## LaAu<sub>2</sub>ZnSi (I-4m2, No. 119)
DFT-PBEsol results
near-Fermi-level density of states (DOS, window half-width ≈ 0.2 eV): 0.414 states/eV per atom
VRH shear modulus G: 31.90 GPa
aggregate Young's modulus Y (VRH): 87.44 GPa
C<sub>11</sub>: 178.1 GPa
C<sub>12</sub>: 62.80 GPa
C<sub>13</sub>: 99.15 GPa

## TaTiRu<sub>6</sub> (P4/mmm, No. 123)
HISS+SOC results
near-Fermi-level density of states (DOS, window half-width ≈ 0.2 eV): 0.875 states/eV per atom

## CaZrB<sub>4</sub> (P6/mmm, No. 191)
HSEsol+SOC results
near-Fermi-level density of states (DOS, window half-width ≈ 0.2 eV): 0.204 states/eV per atom

## Cu<sub>3</sub>AsTe<sub>4</sub> (P-43m, No. 215), under an applied pressure of 0.5 GPa
DFT-PBEsol results
near-Fermi-level density of states (DOS, window half-width ≈ 0.2 eV): 0.468 states/eV per atom

## Sc<sub>2</sub>Se (P6<sub>3</sub>/mmc, No. 194)
DFT-r2SCAN results
near-Fermi-level density of states (DOS, window half-width ≈ 0.2 eV): 1.732 states/eV per atom
direction-averaged ω<sub>p</sub>: 3.009 eV
in-plane Drude plasma frequency: 2.744 eV
Drude plasma energy ħω_p along the c axis: 3.478 eV
mean ρ<sub>0</sub> × λ over crystal directions: 11.42 10⁻¹⁶ Ω m²
(ρλ)_ab: 14.62 10⁻¹⁶ Ω m²

## Nb<sub>2</sub>AgC (P6<sub>3</sub>/mmc, No. 194)
DFT-r2SCAN results
near-Fermi-level density of states (DOS, window half-width ≈ 0.2 eV): 0.516 states/eV per atom

## Al<sub>4</sub>AsS<sub>3</sub> (I4/mmm, No. 139), +3.6% [001] uniaxial strain
DFT-HSE06 results
near-Fermi-level density of states (DOS, window half-width ≈ 0.2 eV): 0.283 states/eV per atom
E<sub>strain</sub>: 7.130 meV atom⁻¹
σ (uniaxial, tension positive): 3.207 GPa

## AlB3P4 (R3m)
TM results
near-Fermi-level density of states (DOS, window half-width ≈ 0.2 eV): 0.060 states/eV per atom

## AgSn (Amm2, No. 38)
DFT (LDA) results
near-Fermi-level density of states (DOS, window half-width ≈ 0.2 eV): 0.332 states/eV per atom

## HfNbIn (I4mm, No. 107)
mBEEF results
near-Fermi-level density of states (DOS, window half-width ≈ 0.2 eV): 0.990 states/eV per atom
Fermi-surface average of v<sub>F</sub>: 2.594 10⁵ m/s

## TiCoSi (P4/nmm, No. 129), under an applied pressure of 15 GPa
DFT-PBEsol results
near-Fermi-level density of states (DOS, window half-width ≈ 0.2 eV): 0.803 states/eV per atom

## WC-type HfS, -2.4% (11-20) biaxial strain
DFT-PBEsol results
near-Fermi-level density of states (DOS, window half-width ≈ 0.2 eV): 0.066 states/eV per atom
E<sub>strain</sub>: 18.16 meV atom⁻¹
mean in-plane stress (negative in compression): -7.520 GPa